Calculated properties

Mn substituting for Cu at the (101)[010] symmetric tilt grain boundary in θ-CuAl2, 1.08 solute atoms per nm² by DFT-PBEsol (remark: not checked against measurements; a lower structure of the clean boundary exists; the solute's site lies off the boundary plane) → lowest segregation energy relative to the same kind of site in bulk CuAl2 (negative if bound) -0.10 eV